crystal & symmetry & case & theory & remark & result \\
\hline
trinickel phosphide & #1 & - & HSE06 & - & density of states within about 0.4 eV of the Fermi level 0.361 states/eV per atom \\
SrLa2Rh9 & #166 & neutral V_{La} defect, 36-atom cell & PBEsol & - & density of states within about 0.4 eV of the Fermi level 1.214 states/eV per atom \\
Pd7Ag5 & #25 & - & HISS & - & density of states within about 0.4 eV of the Fermi level 0.418 states/eV per atom \\
gamma-Nb4N3 & I4/mmm & W substituting for Nb (5-fold site), 1 in 20 & optPBE-vdW & - & density of states within about 0.4 eV of the Fermi level 0.398 states/eV per atom \\
PtAl4Si & #166 & neutral Al_{Si} defect, 24-atom cell & LDA & doubtful & density of states within about 0.4 eV of the Fermi level 0.335 states/eV per atom \\
MgRuO4 & #30 & - & HSE06 & - & density of states within about 0.4 eV of the Fermi level 0.232 states/eV per atom \\
Ti3RuPd4 & P4/mmm & - & BEEF-vdW & - & density of states within about 0.4 eV of the Fermi level 0.596 states/eV per atom \\
Sc4Rh7Ge6 & Im-3m & Bi substituting for Ge, 8.33% Bi & HSE06 & - & density of states within about 0.4 eV of the Fermi level 0.316 states/eV per atom \\
CoSeS & #198 & O_{S} defect, 1 in 8 & GAM & - & density of states within about 0.4 eV of the Fermi level 0.754 states/eV per atom \\
LaCoIn5 & P4/mmm & Mn substituting for Co, 1 in 4 & r2SCAN+rVV10 & doubtful & density of states within about 0.4 eV of the Fermi level 0.466 states/eV per atom; spin polarisation near the Fermi level 4.38 %; net spin moment of the cell 2.225 μB; largest spin moment on one atom 3.766 μB \\
Ca2MgPd3As4 & #115 & Pt_{Pd} defect (4-fold site), 1 in 12 & r2SCAN+SOC & - & density of states within about 0.4 eV of the Fermi level 0.347 states/eV per atom \\
LaCo2 & #191 & - & PBEsol & - & density of states within about 0.4 eV of the Fermi level 1.100 states/eV per atom; spin polarisation near the Fermi level -47.40 %; largest spin moment on one atom 0.755 μB \\
ordered HfSnS2.5Te1.5 & #8 & - & PBEsol & - & density of states within about 0.4 eV of the Fermi level 0.231 states/eV per atom \\
Sr2Ti2O5 & #123 & - & SOGGA11 & - & density of states within about 0.4 eV of the Fermi level 0.357 states/eV per atom \\
Ag2ZnIn & #139 & - & PBEsol & - & density of states within about 0.4 eV of the Fermi level 0.282 states/eV per atom \\
Li2HgHF6 & #12 & neutral Li_{i} defect, 30-atom cell & r2SCAN & - & density of states within about 0.4 eV of the Fermi level 0.204 states/eV per atom \\
BaNi2Ge & #166 & Fe_{Ni} defect, 1 in 16 & r2SCAN & - & density of states within about 0.4 eV of the Fermi level 0.644 states/eV per atom; spin polarisation near the Fermi level -0.23 %; net spin moment of the cell 2.674 μB; largest spin moment on one atom 2.771 μB \\
BaLa2Se3 & #164 & - & SG4 & - & density of states within about 0.4 eV of the Fermi level 0.445 states/eV per atom \\
NpH2 & Fm-3m & - & LDA & not the ground state & density of states within about 0.4 eV of the Fermi level 1.681 states/eV per atom; spin polarisation near the Fermi level 78.81 %; largest spin moment on one atom 2.826 μB \\
La4SbSe3 & #47 & Cl_{Se} defect (site 2 of 2), 1 in 12 & r2SCAN+D3(BJ)-ATM & - & density of states within about 0.4 eV of the Fermi level 0.583 states/eV per atom \\
Sc4Ir2In & R-3m & neutral Sc vacancy (10-fold site), 49-atom cell & r2SCAN+SOC & - & density of states within about 0.4 eV of the Fermi level 0.591 states/eV per atom \\
Sr4Cu4Si3Ge5 & Cm & - & BLYP & - & density of states within about 0.4 eV of the Fermi level 0.327 states/eV per atom \\
Sr2In7Ge & P-4m2 & - & r2SCAN & - & density of states within about 0.4 eV of the Fermi level 0.298 states/eV per atom \\
CrMo3C2N2 & P3m1 & - & LAK & - & density of states within about 0.4 eV of the Fermi level 0.363 states/eV per atom \\
Hf2Zr3MoN6 & #157 & neutral V_{Hf} defect, 36-atom cell & PBEsol & - & density of states within about 0.4 eV of the Fermi level 0.387 states/eV per atom \\
Cs2HgF5 & #123 & neutral V_{F} defect (6-fold site), 32-atom cell & PBEsol & - & density of states within about 0.4 eV of the Fermi level 0.403 states/eV per atom \\
ScRhPt2 & P4/mmm & W substituting for Sc, 1 in 8 & SOGGA11 & - & density of states within about 0.4 eV of the Fermi level 0.751 states/eV per atom \\
YRh4Si2 & P42/mnm & Sb substituting for Si, 1 in 8 & PBEsol & - & density of states within about 0.4 eV of the Fermi level 0.642 states/eV per atom \\
TaMoS4 & R3m & - & HSE12s & - & density of states within about 0.4 eV of the Fermi level 0.299 states/eV per atom \\
delta-Pd2Al3 & - & Tl_{Al} defect (11-fold site), 1 in 27 & r2SCAN-L & - & density of states within about 0.4 eV of the Fermi level 0.243 states/eV per atom \\
Ru3CoAgAl5 & #8 & Ni_{Ru} defect (next to 1 Ag, 7 Al, 2 Co and 4 Ru), 1 in 9 & r2SCAN & - & density of states within about 0.4 eV of the Fermi level 0.407 states/eV per atom; spin polarisation near the Fermi level -18.79 %; net spin moment of the cell 7.478 μB; largest spin moment on one atom 2.034 μB \\
RuNiSi & #156 & Pt_{Ru} defect (next to 5 Ni, 3 Ru and 6 Si), 8.33% Pt & r2SCAN & - & density of states within about 0.4 eV of the Fermi level 0.560 states/eV per atom \\